{"formula": "Al/Ir-terminated IrAl(110) with adsorbed AlHCl", "xc": "rev-vdW-DF2", "remark": "a bond is so stretched that an adsorbate may be little more than its pieces", "shortest Al–Ir bond length between adsorbate and surface [angstrom]": 2.38, "shortest Al(adsorbate)–Al(surface) bond length [angstrom]": 2.92, "shortest H–Ir bond length between adsorbate and surface [angstrom]": 1.64, "length of the Al–Cl bond in the adsorbed state [angstrom]": 2.10}